At the rev-vdW-DF2 level, one Ru atom adsorbed on α-cristobalite SiO<sub>2</sub>(101) with a surface Cl density of 4.9 nm⁻² (no reaction with the surface) (remark: the same calculation in r2SCAN+rVV10 missed its lab check; may include a change of the surface itself; rests on an intact structure that is metastable against reacting with the surface) shows a binding energy against the free atom (positive if bound) of 1.10 eV.

At the rev-vdW-DF2 level, the band of the antisymmetric Hf-O stretch of O bonded to two Hf (mixed with the bend of OH bonded to two Hf; one mode per cell) at the reacting site after the step O-H* + HfCp2Cl2 → O-Hf(C5H5)2Cl* + HCl on hydroxylated monoclinic HfO2(-111), with 2.3 terminal OH and 2.3 bridging OH per nm² (1.3 nm² cell) (remark: not checked against measurements; the product may have lower forms) shows an infrared intensity (per cell, field normal to the surface) of 160 km/mol.

According to HSE06, a pair made of Si-site P and Si-site Ti in beta-Si<sub>3</sub>N<sub>4</sub> [P6<sub>3</sub>/m] (charge -2, spin 1/2, about C1 symmetry, nucleus: Si with 4 N at 1.68 to 1.75 Å, 3.1 Å from the atom with the most spin, the lower in isotropic coupling's size of 2 such) (remark: the isotropic part lacks core polarization) has a principal ²⁹Si hyperfine value (smallest in size) of -18.3 MHz, a principal ²⁹Si hyperfine value (middle in size) of -19.2 MHz and a principal ²⁹Si hyperfine value (largest in size) of -20.2 MHz.

According to DD-PBE0 on HSE06 geometries, a pair made of Ga-site Fe and a native N interstitial in GaN (charge 0, spin 2, about Cs symmetry, nucleus: Ga with 4 N at 1.94 to 1.96 Å, 3.18 Å from the atom with the most spin) (remark: the isotropic part lacks core polarization) has an isotropic ⁶⁹Ga hyperfine coupling a of 2.86 MHz and an axial ⁶⁹Ga hyperfine coupling b (A∥ = a + 2b) of 0.75 MHz.

At the r2SCAN+rVV10 on rev-vdW-DF2 geometries level, an ordered monolayer of the thiol C11H25NS (R-SH → RS* + ½ H2, R = 11-aminoundecyl) on bare Mo(110) (remark: this kind of calculation missed its lab check) shows a packing density with the lowest energy per molecule (out of 3.58, 4.09 and 4.77) of 3.58 molecules/nm².

At the r2SCAN-D4//ωB97X-D3(BJ) level, the gas-phase dissociative ionization e⁻ + Pt(CO)2(PMe3) → Pt(CO)2 + PMe3⁺ + 2 e⁻ (remark: not checked against measurements) shows a thermochemical threshold energy at 0 K of 9.10 eV.

According to LDA, planar-constrained hexagonal h-GaN with 8.33% of the cations replaced by Be and 8.33% by Sn (zero stress, one Ga<sub>40</sub>Be<sub>4</sub>Sn<sub>4</sub>N<sub>48</sub> special quasirandom structure (SQS)) (remark: not checked against measurements) has a lattice constant a of 3.263 Å and a lattice constant c of 4.761 Å.

According to r2SCAN on HSE06 geometries, a pair made of N-site O and Al-site Y in AlN (charge 0, spin 1/2, about C1 symmetry, nucleus: Al with 4 N at 1.86 to 1.90 Å, 3.09 Å from the atom with the most spin) (remark: this charge is never the stable one; the isotropic part lacks core polarization) has an isotropic ²⁷Al hyperfine coupling a of 37.2 MHz and an axial ²⁷Al hyperfine coupling b (A∥ = a + 2b) of 2.21 MHz.

At the r2SCAN+rVV10 level, Mo-site Sc in 2H-MoSe<sub>2</sub> (remark: this charge state isn't settled) shows a Bader charge of the Sc atom (defect charge 0) of 1.62 e and a Bader charge of the Sc atom (defect charge -1) of 1.61 e.

At the HSE06 on r2SCAN geometries level, a Ga atom (bonded to 5 O at 1.85 to 2.08 Å) in amorphous multicomponent oxide with In, Ga and Zn cations in a mole ratio of 3:2:1 (quenched sample no. 4, free of defects) (remark: such values missed their lab check; a learned potential made the glass) shows a quadrupole coupling C_Q of ⁷¹Ga of -28.3 MHz.

According to r²SCAN, an Ir atom dissolved interstitially in amorphous La<sub>2</sub>Si<sub>2</sub>O<sub>7</sub> (total charge 0, sample mean over the set of cells) (remark: not checked against measurements; a learned potential made the glass) has a barrier to migrate 10 Å from its lowest site of 2.42 eV.

At the transition-state theory on PBEsol with r2SCAN+rVV10's prefactor level, a single Au adatom at a B step (with a triangular microfacet) of Ir(111) (remark: the same calculation in r2SCAN+rVV10 missed its lab check on barriers) shows a rate per path of descending the step by a hop (25 °C) of 3.5e+07 s⁻¹, a rate per path of descending the step by a hop (100 °C) of 2.8e+08 s⁻¹, a rate per path of descending the step by a hop (250 °C) of 3.1e+09 s⁻¹ and a rate per path of descending the step by a hop (400 °C) of 1.2e+10 s⁻¹.

At the LDA + Kubo-Greenwood on PBEsol geometries level, randomly distributed Ta_Ti substitutional defects in orthorhombic TiSi<sub>2</sub> [Fddd] (19% of Ti sites, equivalent to 6.2 per 100 total lattice sites, no thermal vibrations, isotropic average) (remark: the extrapolation to zero broadening is over 20% unsure; may be somewhat high, as the method gives the perfect crystal a resistivity too) shows a residual resistivity of 7.7 μΩ cm and a residual resistivity per defect concentration of 1.2 μΩ cm per % of sites.

At the LDA on PBEsol geometries level, randomly distributed Nb_Sc substitutional defects in cubic Al<sub>3</sub>Sc [Pm-3m] (12.0 defects per 100 lattice sites, i.e. 48% of the Sc sublattice) shows a density of states at the Fermi level of 0.45 states/(eV atom).

At the r²SCAN level, vacancy-mediated migration of Na in cubic NbC [Fm-3m] (substitutional on the Nb site, paired with V_Nb) shows a Bader charge of Na (at the transition state) of 0.80 e, a magnetic moment of Na (at the transition state) of 0 μB, a relaxation volume (at the transition state) of 4.9 Å³, a shortest Na-C distance (at the transition state) of 2.30 Å and a shortest Na-Nb distance (at the transition state) of 2.97 Å.

At the LAK on r2SCAN geometries level, an O atom (bonded to 3 In and 1 Zn; 2.99 Å from the defect) at interstitial H (charge -1; as a hydroxyl; nearest metals Zn at 2.4 Å, Zn at 2.7 Å, In at 2.7 Å, In at 2.9 Å and In at 2.9 Å) in amorphous multicomponent oxide with In, Ga and Zn cations in a mole ratio of 3:1:1 (remark: such values missed their lab check; a learned potential made the glass; metals trap two of the electrons, and in HSE06 such forms are almost never as stable as charge +1; includes a lasting rearrangement of the glass) shows a quadrupole coupling C_Q of ¹⁷O of 2.27 MHz.